Calculated properties

Calculations on the reaction SiH4(g) → SiH3* + H* (dissociative adsorption) at two top atoms that face each other across a trough (bare Si and bare Si) on otherwise H-covered Si(110) (1.25 nm² cell) with r²SCAN+rVV10 yield a transition-state interatomic distance of the Si–Si bond made in the reaction of 2.98 Å, a d(H–Si) at the TS (bond formed) of 2.18 Å, a transition-state interatomic distance of the Si–H bond broken in the reaction of 1.57 Å and a lower bound on the imaginary frequency of the transition state of 398 cm⁻¹.